1. ZrPtS2Se2 (P-3m1), [1-100], [11-20] shear strain component = +4.5%: PBE+D3(BJ) calculated E_g 0.00 eV